## Hf<sub>2</sub>SiB in I4<sub>1</sub>md, (114) surface plane
r²SCAN results
surface energy: 2.32 J/m2

## CoB(110)/SnO<sub>2</sub>(100) contact
r2SCAN+rVV10 with HSE06 band edges results
remark: this method failed a lab check: a barrier's change between two metals on one substrate
electron barrier: -0.232 eV
hole barrier: 3.08 eV

## Ni(111)–ZrO2-ended BaZrO<sub>3</sub>(001) interface
r2SCAN+rVV10 results
remark: this method failed a lab check: a work of adhesion's change between two substrates
work of separation: 1.56 J/m²
work of adhesion (at most twice the metal's surface energy): 1.56 J/m²
contact angle: 112 degrees

## PtS(100) covered by HfS<sub>2</sub>(0001)
r2SCAN+rVV10 with HSE06 band edges results
valence offset (film less substrate): -1.01 eV
conduction offset (film less substrate): -0.726 eV

## NbSi<sub>2</sub>(0001)/Co<sub>2</sub>Si(101) stack
r2SCAN+rVV10 results
work of separation: 4.71 J/m²
shortest distance across: 2.17 Å
contact potential: -0.724 eV

## WSi<sub>2</sub> on a BP(110) substrate
r2SCAN with HSE06 band edges results
remark: this method failed a lab check: a barrier's change between two contacts on one III–V crystal; this method failed a lab check: a barrier's change between two nitrides or other such compounds on Si or Ge
electron barrier: 1.42 eV
hole barrier: 0.524 eV

## LiF(100)/NaRhO<sub>2</sub>(10-14) stack
r2SCAN+rVV10 results
work of separation: 0.552 J/m²
shortest distance across: 2.01 Å
interface dipole: -0.577 eV

## LaOBr(001)/Ba<sub>2</sub>SnO<sub>4</sub>(001) stack
r2SCAN+rVV10 results
work of separation: 0.307 J/m²
shortest distance across: 3.40 Å
interface dipole: 0.0776 eV